First-principles data

Q: What does BEEF-vdW on rev-vdW-DF2 geometries give for an ordered monolayer of the phosphonic acid C12H27O3P (R-PO(OH)2 → RPO3* + H2, R = dodecyl) on bare Ni(111) (3.85 molecules per nm², 1 per cell) (remark: not checked against measurements; uncertain by about 0.2 μB)?
A: The ΔM_spin of the FM slab upon adsorption is 0.6 μB per molecule.

Task: estimate the rev-vdW-DF2 result for the band of the rock of CH3 bonded to Si (mixed with the antisymmetric Si-C stretch of CH3 bonded to Si; the 2nd highest in wavenumber of 3 such; 2 modes per cell) at the reacting site before the step O-SiMe3* + Si2Cl6 → O-Si(SiCl3)Cl2* + SiMe3Cl (earlier: SiMe3(NMe2) binds at O-H and loses NMe2 as HNMe2; SiCl3 = trichlorosilyl) on α-cristobalite SiO2(101) with 4.9 single silanols per nm² (1.6 nm² cell) (remark: not checked against measurements).
Answer: infrared intensity per cell for polarization perpendicular to the surface 0.2 km/mol

Task: estimate the DD-r2SCAN result for Ge on Si's site next to O on N's site in β-Si3N4 (P63/m) (in its lowest form at each charge) (remark: not checked against measurements).
Answer: P_min (q = -1, EF at VBM), lowest principal value of the elastic dipole tensor Pij (P > 0 for expansion) 0.6 eV, middle eigenvalue of the elastic dipole tensor, charge state -1, EF at the valence band maximum (positive for lattice expansion) 2.0 eV and largest principal value of the elastic dipole tensor in charge state -1 with the Fermi level at the VBM (positive for lattice expansion) 16.8 eV

Q: What does LC-ωPBE-D3(BJ)/SMD//B3LYP-D4 give for cleavage of the Si-O bond at Si(CH3)2-O by the HF2⁻ anion in water, low-κ organosilicate ring model Si(CH3)2O(SiH2O)3 (3 further explicit waters, etchant at 1 mol/L, associative path) (remark: this method missed its lab check; in ωB97M-V/SMD it lies below a neighboring minimum, so is no barrier from that side)?
A: The relative Gibbs energy of TS2 (Si-O cleavage and H transfer, 25 °C, separated reactants = 0) is 74.9 kJ mol⁻¹.

Task: estimate the DD-r2SCAN result for interstitial gold (Au_{i}) in zinc-blende gallium monoarsenide (F-43m) (in its lowest form at each charge).
Answer: charge-state +1 relaxation volume, Fermi level pinned to the valence band edge 22.8 Å3, relaxation volume of the defect with charge +1, electron chemical potential at the CBM 41.0 Å3, strain derivative of the defect formation energy, dE_f/dε, for biaxial tension in the (001) plane, q = +1, EF at the VBM -122 meV/%, strain derivative of the defect formation energy for uniaxial stress along [110] (tensile strain positive), charge state +1, EF at the VBM, minimum over defect orientations -67 meV/% and upper limit over orientations of the formation energy vs. tensile strain slope, uniaxial stress along [110], charge +1, Fermi energy at the valence band edge -52 meV/%

Task: estimate the HSE06 on r2SCAN geometries result for an O atom (bonded to 1 In and 3 Zn; 3.62 Å from the defect) at interstitial H (charge +1; as a hydroxyl; nearest metals Zn at 2.5 Å, Zn at 2.6 Å, Zn at 2.6 Å, Zn at 2.7 Å and Zn at 2.9 Å) in amorphous In-Zn mixed oxide with a molar In-to-Zn ratio of 1:2 (remark: such values missed their lab check; a learned potential made the glass).
Answer: C_Q(¹⁷O) -2.12 MHz

Task: estimate the r2SCAN on HSE06 geometries result for Cd on Si's site in 4H-SiC (P63mc) (4H polytype, charge 0, spin 1, on the hexagonal site of Si, about Cs symmetry) (remark: such values missed their lab check; not corrected for spin contamination; values under 150 MHz may be the supercell's).
Answer: spin-spin contribution to the zero-field splitting D 1673 MHz and spin-spin ZFS parameter abs(ESS) 75 MHz

Task: estimate the r2SCAN+rVV10 result for the reaction Si-N + H2 → Si-H + H-N of one molecule with one Si-N bond in a-Si4O5N2 (at one 1.74 Å bond picked as typical, with the attacked Si bonded to 2 O and 2 N, and the leaving N to 3 Si at angles of 115° and 126° to the bond, in the product) (remark: a learned potential made the glass).
Answer: interatomic distance from the attacked Si center to the leaving-group N 3.32 Å, Si···H separation of the attacked centre and the guest molecule's attacking atom 1.44 Å, attacking hydrogen–transferred hydrogen separation 2.60 Å and distance d(N–H) between the leaving and transferred atoms 1.02 Å